Relaxed structures from a DFT study of W on Si's site at the 90° Shockley partial in Si (Fd-3m)

They can include metastable forms and reference structures, such as a clean host or a free molecule. Learned potentials proposed many of the starting structures, and made any amorphous part.

The defect in the dipole's cell (Si575W, net moment 2 μB), relaxed in r2SCAN:
576
Lattice="18.8433 -18.9121 -0.0004 21.0148 18.9121 -0.0003 0 0 15.3992" pbc="T T T"
Si 23.084 -12.99 0.045
Si 18.672 -12.201 0.042
Si 25.257 -12.157 0.035
Si 11.938 -9.836 0.035
Si 14.176 -9.04 0.001
Si 9.705 -5.786 0.049
Si 30.722 5.833 0.041
Si 26.254 9.059 0
Si 28.492 9.863 0.035
Si 15.168 12.169 0.037
Si 21.753 12.212 0.042
Si 17.342 13.001 0.045
Si 21.011 -16.15 0.107
Si 16.565 -15.348 0.097
Si 16.457 -12.988 0.051
Si 7.473 -6.651 0.054
Si 9.695 -3.37 0.07
Si 31.772 -2.876 0.13
Si 5.066 -2.746 0.113
Si 35.372 2.754 0.117
Si 8.648 2.898 0.128
W 30.731 3.345 0.076
Si 4.343 3.569 0.104
Si 32.964 6.68 0.054
Si 23.968 13 0.052
Si 17.245 15.353 0.104
Si 23.87 15.36 0.098
Si 19.421 16.161 0.108
Si 37.949 -0.394 0.201
Si 2.482 0.404 0.2
Si 4.739 -0.391 0.266
Si 35.692 0.399 0.272
Si 31.336 -0.593 0.55
Si 9.09 0.62 0.534
Si 29.056 -0.608 1.42
Si 11.36 0.629 1.422
Si 15.743 -0.395 1.686
Si 22.409 -0.386 1.748
Si 18.005 0.396 1.747
Si 24.67 0.404 1.686
Si 26.371 -5.923 1.839
Si 26.433 -3.584 1.798
Si 13.148 -3.471 1.823
Si 19.898 -3.54 1.822
Si 28.649 -2.894 1.782
Si 15.449 -2.74 1.815
Si 22.134 -2.735 1.811
Si 18.284 2.745 1.81
Si 24.962 2.751 1.817
Si 11.777 2.91 1.781
Si 27.263 3.484 1.819
Si 13.991 3.597 1.798
Si 20.519 3.551 1.821
Si 14.053 5.935 1.838
Si 15.297 -9.836 1.931
Si 21.948 -9.842 1.916
Si 28.521 -9.797 1.861
Si 17.528 -9.052 1.918
Si 24.144 -9.036 1.904
Si 30.738 -6.788 1.857
Si 17.56 -6.69 1.874
Si 24.165 -6.692 1.862
Si 13.085 -5.852 1.879
Si 19.792 -5.899 1.864
Si 20.63 5.911 1.862
Si 27.338 5.864 1.874
Si 16.259 6.704 1.861
Si 22.863 6.702 1.872
Si 9.687 6.799 1.857
Si 16.281 9.048 1.904
Si 22.897 9.065 1.917
Si 11.904 9.808 1.861
Si 25.129 9.849 1.93
Si 18.477 9.855 1.916
Si 17.702 -16.141 2.032
Si 19.898 -15.347 2.024
Si 13.095 -13.013 1.987
Si 19.788 -12.992 1.973
Si 15.322 -12.207 1.971
Si 21.986 -12.197 1.964
Si 10.814 -9.022 1.961
Si 10.827 -6.617 1.962
Si 32.916 -5.979 1.966
Si 6.317 -5.883 1.985
Si 32.857 -3.647 2.041
Si 6.244 -3.511 2.025
Si 34.994 -2.771 2.043
Si 8.465 -2.647 2.031
Si 5.44 2.77 2.04
Si 34.215 3.528 2.037
Si 7.568 3.662 2.041
Si 7.508 5.993 1.966
Si 29.592 6.646 1.964
Si 29.605 9.047 1.965
Si 18.441 12.209 1.964
Si 25.105 12.22 1.971
Si 20.639 13.003 1.974
Si 20.535 15.359 2.025
Si 22.731 16.153 2.031
Si 1.412 -0.399 2.119
Si 39.019 0.41 2.12
Si 32.018 2.609 2.081
Si 34.641 -0.429 2.224
Si 5.806 0.423 2.214
Si 8.086 -0.31 2.394
Si 32.365 0.281 2.429
Si 12.374 -0.303 3.417
Si 28.045 0.319 3.414
Si 25.752 -0.394 3.585
Si 14.667 0.407 3.586
Si 29.648 -3.75 3.732
Si 16.551 -3.538 3.747
Si 23.202 -3.528 3.738
Si 18.812 -2.75 3.743
Si 25.424 -2.738 3.714
Si 12.024 -2.645 3.739
Si 19.08 -0.399 3.679
Si 21.335 0.409 3.679
Si 14.997 2.75 3.715
Si 28.396 2.66 3.733
Si 21.603 2.761 3.743
Si 17.219 3.54 3.738
Si 23.864 3.549 3.747
Si 10.774 3.759 3.732
Si 18.641 -9.839 3.848
Si 25.226 -9.824 3.834
Si 20.855 -9.046 3.836
Si 27.423 -9.05 3.788
Si 14.198 -6.666 3.808
Si 20.885 -6.688 3.793
Si 27.425 -6.73 3.768
Si 29.644 -6.054 3.77
Si 16.452 -5.901 3.794
Si 23.1 -5.885 3.781
Si 17.324 5.897 3.781
Si 23.97 5.912 3.792
Si 10.78 6.064 3.77
Si 12.999 6.74 3.768
Si 19.538 6.701 3.792
Si 26.226 6.677 3.804
Si 13.002 9.06 3.788
Si 19.571 9.059 3.836
Si 15.198 9.836 3.834
Si 21.785 9.852 3.847
Si 16.461 -12.986 3.902
Si 23.084 -12.991 3.895
Si 18.675 -12.199 3.892
Si 25.256 -12.157 3.885
Si 11.93 -9.847 3.884
Si 14.169 -9.047 3.851
Si 7.473 -6.649 3.906
Si 9.705 -5.785 3.899
Si 9.695 -3.369 3.92
Si 30.727 3.386 3.921
Si 30.72 5.8 3.893
Si 32.95 6.666 3.904
Si 26.254 9.059 3.85
Si 28.491 9.866 3.888
Si 15.169 12.17 3.886
Si 21.753 12.212 3.893
Si 17.344 12.998 3.898
Si 23.968 13 3.902
Si 23.87 15.36 3.948
Si 21.01 -16.151 3.958
Si 16.574 -15.344 3.953
Si 31.777 -2.901 3.987
Si 5.066 -2.746 3.963
Si 35.384 2.759 3.974
Si 8.649 2.898 3.978
Si 4.343 3.569 3.954
Si 17.246 15.349 3.96
Si 19.42 16.161 3.959
Si 4.739 -0.39 4.115
Si 37.953 -0.393 4.054
Si 2.482 0.404 4.051
Si 35.698 0.401 4.123
Si 31.333 -0.629 4.404
Si 9.09 0.62 4.384
Si 29.057 -0.619 5.269
Si 11.36 0.629 5.271
Si 15.742 -0.395 5.536
Si 24.676 0.407 5.535
Si 26.43 -3.586 5.647
Si 28.645 -2.901 5.63
Si 22.414 -0.385 5.596
Si 18.004 0.396 5.597
Si 11.776 2.911 5.631
Si 13.99 3.597 5.647
Si 28.521 -9.797 5.711
Si 30.739 -6.787 5.707
Si 17.56 -6.69 5.723
Si 24.165 -6.692 5.711
Si 13.084 -5.853 5.729
Si 19.793 -5.899 5.713
Si 26.37 -5.924 5.688
Si 13.148 -3.472 5.672
Si 19.9 -3.54 5.671
Si 15.448 -2.74 5.665
Si 22.136 -2.734 5.659
Si 18.283 2.745 5.66
Si 24.972 2.752 5.663
Si 27.274 3.484 5.667
Si 20.518 3.552 5.671
Si 14.053 5.935 5.688
Si 20.63 5.911 5.712
Si 27.339 5.865 5.726
Si 16.258 6.705 5.711
Si 22.863 6.702 5.722
Si 9.687 6.799 5.707
Si 11.904 9.809 5.712
Si 13.093 -13.015 5.834
Si 19.789 -12.991 5.824
Si 15.32 -12.208 5.82
Si 21.986 -12.196 5.814
Si 15.295 -9.837 5.78
Si 21.948 -9.842 5.766
Si 17.527 -9.053 5.767
Si 10.814 -9.024 5.81
Si 24.144 -9.036 5.754
Si 10.827 -6.619 5.812
Si 32.919 -5.986 5.82
Si 6.316 -5.881 5.836
Si 7.509 5.993 5.816
Si 29.597 6.63 5.807
Si 16.281 9.049 5.754
Si 29.609 9.036 5.81
Si 22.897 9.065 5.767
Si 25.129 9.849 5.78
Si 18.477 9.854 5.767
Si 18.442 12.207 5.816
Si 25.105 12.22 5.821
Si 20.639 13.004 5.824
Si 17.705 -16.141 5.886
Si 19.9 -15.346 5.876
Si 32.86 -3.656 5.898
Si 6.243 -3.51 5.875
Si 34.987 -2.759 5.891
Si 8.465 -2.647 5.881
Si 31.96 2.66 5.885
Si 5.442 2.77 5.889
Si 34.183 3.524 5.873
Si 7.57 3.662 5.89
Si 20.534 15.359 5.876
Si 22.731 16.153 5.881
Si 1.413 -0.399 5.971
Si 39.021 0.411 5.972
Si 34.621 -0.412 6.067
Si 5.806 0.423 6.064
Si 8.086 -0.31 6.244
Si 32.34 0.323 6.251
Si 12.373 -0.304 7.266
Si 28.048 0.314 7.266
Si 25.753 -0.395 7.435
Si 14.666 0.406 7.436
Si 19.081 -0.398 7.528
Si 21.336 0.41 7.527
Si 27.424 -9.048 7.638
Si 20.885 -6.688 7.642
Si 27.426 -6.728 7.617
Si 29.645 -6.051 7.62
Si 16.452 -5.901 7.643
Si 23.099 -5.885 7.631
Si 29.65 -3.746 7.581
Si 16.551 -3.538 7.596
Si 23.202 -3.528 7.588
Si 18.812 -2.75 7.592
Si 25.424 -2.738 7.564
Si 12.024 -2.645 7.589
Si 14.995 2.75 7.564
Si 28.397 2.657 7.586
Si 21.606 2.761 7.591
Si 17.216 3.541 7.587
Si 23.868 3.55 7.593
Si 10.774 3.758 7.582
Si 17.323 5.898 7.631
Si 23.97 5.913 7.641
Si 10.78 6.063 7.62
Si 12.999 6.74 7.618
Si 19.537 6.701 7.642
Si 13.002 9.06 7.638
Si 23.086 -12.99 7.744
Si 18.673 -12.2 7.742
Si 25.258 -12.157 7.735
Si 11.93 -9.847 7.734
Si 18.639 -9.84 7.697
Si 25.227 -9.823 7.684
Si 14.169 -9.047 7.701
Si 20.854 -9.047 7.685
Si 14.198 -6.666 7.658
Si 9.705 -5.786 7.748
Si 30.718 5.8 7.746
Si 26.226 6.677 7.656
Si 19.57 9.059 7.686
Si 26.254 9.059 7.7
Si 15.199 9.834 7.686
Si 21.785 9.853 7.697
Si 28.493 9.862 7.732
Si 15.17 12.167 7.739
Si 21.753 12.212 7.742
Si 17.342 13.003 7.747
Si 21.016 -16.15 7.806
Si 16.557 -15.347 7.797
Si 16.458 -12.987 7.751
Si 7.473 -6.652 7.753
Si 9.695 -3.37 7.769
Si 31.776 -2.885 7.831
Si 5.066 -2.745 7.813
Si 35.36 2.758 7.813
Si 8.648 2.898 7.828
Si 30.727 3.384 7.769
Si 4.346 3.57 7.803
Si 32.949 6.666 7.753
Si 23.968 13 7.751
Si 17.241 15.355 7.807
Si 23.87 15.36 7.798
Si 19.418 16.163 7.808
Si 37.945 -0.392 7.901
Si 2.483 0.405 7.901
Si 4.74 -0.39 7.966
Si 35.687 0.402 7.969
Si 31.335 -0.606 8.241
Si 9.09 0.62 8.234
Si 29.061 -0.618 9.121
Si 11.36 0.629 9.121
Si 15.742 -0.395 9.385
Si 22.412 -0.385 9.445
Si 18.003 0.396 9.445
Si 24.675 0.406 9.384
Si 26.371 -5.924 9.538
Si 26.431 -3.585 9.497
Si 13.147 -3.472 9.522
Si 19.899 -3.54 9.521
Si 28.646 -2.9 9.481
Si 15.448 -2.74 9.514
Si 22.135 -2.734 9.509
Si 18.281 2.745 9.507
Si 24.968 2.751 9.511
Si 11.776 2.91 9.481
Si 27.271 3.483 9.518
Si 13.99 3.596 9.498
Si 20.515 3.552 9.517
Si 14.053 5.935 9.538
Si 15.295 -9.836 9.63
Si 21.948 -9.842 9.615
Si 28.521 -9.797 9.561
Si 17.527 -9.053 9.617
Si 24.144 -9.036 9.603
Si 30.738 -6.787 9.556
Si 17.559 -6.69 9.573
Si 24.165 -6.692 9.561
Si 13.084 -5.853 9.578
Si 19.792 -5.899 9.562
Si 20.629 5.911 9.561
Si 27.337 5.864 9.577
Si 16.258 6.704 9.562
Si 22.862 6.702 9.57
Si 9.687 6.799 9.557
Si 16.281 9.047 9.606
Si 22.897 9.065 9.616
Si 11.904 9.809 9.561
Si 25.128 9.849 9.629
Si 18.477 9.855 9.616
Si 17.707 -16.141 9.724
Si 19.901 -15.346 9.72
Si 13.093 -13.014 9.684
Si 19.789 -12.991 9.672
Si 15.32 -12.207 9.67
Si 21.986 -12.196 9.663
Si 10.814 -9.023 9.66
Si 10.827 -6.619 9.661
Si 32.916 -5.98 9.667
Si 6.316 -5.882 9.683
Si 32.855 -3.648 9.744
Si 6.243 -3.511 9.723
Si 34.984 -2.757 9.742
Si 8.465 -2.647 9.731
Si 31.959 2.66 9.729
Si 5.441 2.77 9.74
Si 34.183 3.526 9.724
Si 7.569 3.662 9.741
Si 7.509 5.993 9.666
Si 29.594 6.636 9.656
Si 29.608 9.04 9.658
Si 18.441 12.209 9.665
Si 25.105 12.22 9.67
Si 20.638 13.004 9.674
Si 20.533 15.36 9.724
Si 22.73 16.153 9.731
Si 1.411 -0.399 9.819
Si 39.018 0.411 9.818
Si 34.618 -0.409 9.919
Si 5.806 0.423 9.914
Si 8.086 -0.31 10.094
Si 32.336 0.323 10.103
Si 12.373 -0.304 11.116
Si 28.045 0.311 11.115
Si 25.749 -0.396 11.284
Si 14.667 0.406 11.286
Si 29.65 -3.747 11.431
Si 16.55 -3.538 11.445
Si 23.201 -3.529 11.437
Si 18.811 -2.75 11.441
Si 25.423 -2.74 11.413
Si 12.024 -2.645 11.439
Si 19.078 -0.399 11.376
Si 21.332 0.408 11.374
Si 14.997 2.749 11.414
Si 28.387 2.654 11.437
Si 21.598 2.76 11.437
Si 17.219 3.54 11.438
Si 23.855 3.55 11.435
Si 10.774 3.758 11.432
Si 18.64 -9.839 11.546
Si 25.227 -9.824 11.533
Si 20.855 -9.046 11.535
Si 27.423 -9.049 11.488
Si 14.197 -6.665 11.508
Si 20.885 -6.688 11.492
Si 27.426 -6.729 11.467
Si 29.646 -6.052 11.47
Si 16.452 -5.901 11.493
Si 23.099 -5.886 11.48
Si 17.323 5.896 11.481
Si 23.967 5.913 11.49
Si 10.78 6.063 11.47
Si 12.999 6.74 11.468
Si 19.538 6.7 11.491
Si 26.223 6.677 11.506
Si 13.002 9.06 11.488
Si 19.57 9.059 11.535
Si 26.253 9.059 11.549
Si 15.198 9.836 11.535
Si 21.785 9.852 11.546
Si 16.577 -15.344 11.641
Si 16.462 -12.985 11.599
Si 23.084 -12.99 11.594
Si 18.676 -12.198 11.591
Si 25.257 -12.157 11.585
Si 11.93 -9.846 11.584
Si 14.169 -9.046 11.551
Si 7.472 -6.649 11.602
Si 9.705 -5.786 11.598
Si 9.695 -3.37 11.619
Si 35.387 2.761 11.648
Si 30.711 3.401 11.602
Si 30.716 5.811 11.593
Si 32.951 6.667 11.602
Si 28.49 9.866 11.579
Si 15.168 12.171 11.587
Si 21.753 12.212 11.592
Si 17.341 13.003 11.596
Si 23.968 13 11.601
Si 23.87 15.36 11.647
Si 21.01 -16.15 11.656
Si 31.775 -2.883 11.681
Si 5.066 -2.746 11.662
Si 2.482 0.404 11.75
Si 8.648 2.898 11.678
Si 4.343 3.569 11.653
Si 17.241 15.356 11.656
Si 19.418 16.162 11.658
Si 4.739 -0.391 11.815
Si 37.948 -0.392 11.75
Si 35.692 0.404 11.817
Si 31.328 -0.604 12.096
Si 9.09 0.619 12.084
Si 29.05 -0.622 12.975
Si 11.36 0.628 12.971
Si 15.743 -0.395 13.235
Si 24.665 0.402 13.231
Si 26.428 -3.589 13.346
Si 28.643 -2.905 13.33
Si 22.406 -0.387 13.293
Si 18.005 0.396 13.296
Si 11.776 2.91 13.331
Si 13.991 3.596 13.347
Si 28.521 -9.797 13.411
Si 30.738 -6.786 13.407
Si 17.56 -6.689 13.423
Si 24.163 -6.694 13.41
Si 13.085 -5.852 13.428
Si 19.792 -5.899 13.412
Si 26.369 -5.926 13.387
Si 13.148 -3.472 13.372
Si 19.898 -3.54 13.37
Si 15.448 -2.74 13.364
Si 22.133 -2.736 13.358
Si 18.284 2.745 13.359
Si 24.946 2.75 13.352
Si 27.239 3.48 13.355
Si 20.519 3.551 13.37
Si 14.053 5.934 13.388
Si 20.629 5.91 13.412
Si 27.334 5.861 13.426
Si 16.259 6.704 13.411
Si 22.862 6.702 13.421
Si 9.687 6.799 13.407
Si 11.904 9.809 13.411
Si 13.098 -13.008 13.533
Si 19.788 -12.992 13.523
Si 15.324 -12.204 13.518
Si 21.985 -12.197 13.513
Si 15.298 -9.833 13.48
Si 21.947 -9.843 13.465
Si 17.529 -9.051 13.466
Si 10.814 -9.023 13.51
Si 24.143 -9.037 13.453
Si 10.826 -6.618 13.511
Si 32.916 -5.978 13.518
Si 6.317 -5.883 13.534
Si 32.02 2.664 13.516
Si 7.508 5.993 13.516
Si 29.587 6.646 13.499
Si 16.281 9.048 13.454
Si 29.603 9.047 13.504
Si 22.897 9.065 13.466
Si 25.129 9.849 13.479
Si 18.477 9.854 13.465
Si 18.441 12.208 13.513
Si 25.105 12.22 13.52
Si 20.639 13.004 13.523
Si 17.702 -16.141 13.579
Si 19.898 -15.347 13.573
Si 32.855 -3.646 13.595
Si 6.244 -3.512 13.574
Si 34.986 -2.757 13.591
Si 8.465 -2.647 13.581
Si 5.44 2.77 13.589
Si 34.231 3.533 13.562
Si 7.568 3.662 13.59
Si 20.534 15.359 13.574
Si 22.731 16.153 13.58
Si 1.412 -0.399 13.669
Si 39.019 0.411 13.668
Si 34.625 -0.407 13.768
Si 5.806 0.423 13.764
Si 8.085 -0.31 13.943
Si 32.344 0.328 13.951
Si 12.373 -0.304 14.966
Si 28.002 0.279 14.963
Si 25.722 -0.42 15.133
Si 14.667 0.406 15.136
Si 19.081 -0.398 15.228
Si 21.336 0.409 15.227
Si 27.423 -9.048 15.338
Si 20.881 -6.692 15.342
Si 27.425 -6.728 15.317
Si 29.644 -6.051 15.32
Si 16.455 -5.898 15.343
Si 23.095 -5.892 15.331
Si 29.649 -3.745 15.282
Si 16.552 -3.536 15.296
Si 23.192 -3.538 15.288
Si 25.411 -2.756 15.264
Si 18.813 -2.749 15.292
Si 12.024 -2.645 15.289
Si 28.335 2.615 15.266
Si 14.997 2.749 15.264
Si 21.605 2.761 15.291
Si 17.219 3.54 15.288
Si 23.866 3.55 15.294
Si 10.774 3.758 15.282
Si 17.324 5.897 15.331
Si 23.969 5.913 15.341
Si 10.78 6.063 15.319
Si 12.999 6.74 15.317
Si 19.538 6.7 15.342
Si 13.002 9.06 15.338
Si 18.638 -9.842 15.397
Si 25.226 -9.823 15.383
Si 20.853 -9.05 15.385
Si 14.201 -6.661 15.358
Si 26.224 6.678 15.355
Si 19.571 9.059 15.385
Si 15.198 9.836 15.384
Si 21.785 9.852 15.396
